trigonal Pt3 Si3 Ti2 Zr1 [P3m1]
functional: rSCAN
remark: doubtful: it includes the strain energy of another functional's geometry
ΔH<sub>f</sub>: -1.0 eV/atom

tetragonal Al1 Mg6 Sn1 [P4/mmm]
functional: mBEEF
ΔH<sub>f</sub>: -0.1 eV/atom

BaAuSn3 [I4mm]
functional: PET-MAD-S 1.6 (machine-learned potential)
ΔH<sub>f</sub>: -0.6 eV/atom

rhombohedral Cd1 Pb3 Se3 Te1 [R3m]
functional: HSE06
ΔH<sub>f</sub>: -0.5 eV/atom

AlClBr2 [P1]
functional: rVV10
remark: doubtful: it relaxed to a cell whose proportions differ from the given one's by over 8%
ΔH<sub>f</sub>: -1.5 eV/atom

hexagonal Ag5 Au1 [P-62m]
functional: r2SCAN
ΔH<sub>f</sub>: 0.0 eV/atom

rhombohedral In1 O1 Y2 [R-3m]
functional: r2SCAN
ΔH<sub>f</sub>: -1.8 eV/atom

tetragonal Ga1 Ge2 Nb4 Sb4 Si1 [I-42m]
functional: optB88-vdW
remark: doubtful: it includes the strain energy of another functional's geometry
ΔH<sub>f</sub>: -0.2 eV/atom

hexagonal Al1 C2 Mo4 Sn1 [P-6m2]
functional: HSE06
remark: doubtful: it includes the strain energy of another functional's geometry
ΔH<sub>f</sub>: -0.1 eV/atom

Sc2CuAg [P4/mmm]
functional: OFR2
ΔH<sub>f</sub>: -0.3 eV/atom

trigonal Ag1 F6 Hf1 K1 [P312]
functional: r2SCAN
ΔH<sub>f</sub>: -3.2 eV/atom

tetragonal Pb1 Ta2 [I4/mmm]
functional: PBEsol
ΔH<sub>f</sub>: 0.3 eV/atom

monoclinic ordered La<sub>3</sub>P<sub>2</sub>Se<sub>0.5</sub>S<sub>0.5</sub> [C2/m]
functional: r2SCAN
ΔH<sub>f</sub>: -2.1 eV/atom

Ta3NbPt [Cm]
functional: r2SCAN+SOC
remark: doubtful: it includes the strain energy of another functional's geometry
ΔH<sub>f</sub>: -0.2 eV/atom

MgSbAs [Pna21]
functional: LDA
remark: doubtful: it includes the strain energy of another functional's geometry
ΔH<sub>f</sub>: -0.2 eV/atom

tetragonal Cu2 In1 Mg3 [P4/mmm]
functional: OFR2
ΔH<sub>f</sub>: -0.1 eV/atom

Hf3ZrC2N2 [P4/mmm]
functional: MS0
ΔH<sub>f</sub>: -1.4 eV/atom

monoclinic Pd3 S3 Se2 Te1 [Cm]
functional: r2SCAN+D3(BJ)+SOC
ΔH<sub>f</sub>: -0.3 eV/atom

orthorhombic ordered Ba<sub>0.5</sub>Ca<sub>0.5</sub>NiRuGe<sub>2</sub> [C222]
functional: BEEF-vdW
ΔH<sub>f</sub>: -0.4 eV/atom

tetragonal Ir1 Si2 [I4/mcm]
functional: OFR2
ΔH<sub>f</sub>: -0.3 eV/atom

tetragonal Cu2 In1 Ni1 Sn8 [I4/mmm]
functional: optB86b-vdW
remark: doubtful: it includes the strain energy of another functional's geometry
ΔH<sub>f</sub>: 0.0 eV/atom

monoclinic ordered Cd<sub>0.2</sub>Hg<sub>0.8</sub>S<sub>0.2</sub>Se<sub>0.2</sub>Te<sub>0.6</sub> [Cm]
functional: PBEsol
ΔH<sub>f</sub>: -0.2 eV/atom

rhombohedral Ga2 Pt2 Sc1 Zn2 [R-3m]
functional: r2SCAN
ΔH<sub>f</sub>: -0.8 eV/atom

InGa2P3 [Imm2]
functional: PET-OMat-S (machine-learned potential)
ΔH<sub>f</sub>: -0.3 eV/atom

rhombohedral Ga1 O3 Y1 [R-3c]
functional: PBEsol
ΔH<sub>f</sub>: -2.7 eV/atom

orthorhombic Ga6 P1 Sb5 [Pmm2]
functional: mBEEF
remark: doubtful: it includes the strain energy of another functional's geometry
ΔH<sub>f</sub>: -0.2 eV/atom

rhombohedral As1 Au3 K1 Na2 Sb1 [R3m]
functional: LAK
ΔH<sub>f</sub>: -0.5 eV/atom

tetragonal Ca1 Ir2 Zr1 [P4/mmm]
functional: vdW-DF-cx
remark: doubtful: it includes the strain energy of another functional's geometry
ΔH<sub>f</sub>: -0.6 eV/atom

tetragonal Ag1 Cu1 P1 S4 [I-4]
functional: PBEsol
ΔH<sub>f</sub>: -0.2 eV/atom

trigonal Ba1 S3 Sn2 [P-3m1]
functional: SCAN
remark: doubtful: it includes the strain energy of another functional's geometry
ΔH<sub>f</sub>: -1.0 eV/atom

cubic Au1 Pd1 Sb1 [P2<sub>1</sub>3]
functional: PET-OMat-S (machine-learned potential)
ΔH<sub>f</sub>: -0.2 eV/atom

rhombohedral Co1 Lu2 Mg1 O6 [R-3]
functional: PBEsol
ΔH<sub>f</sub>: -2.6 eV/atom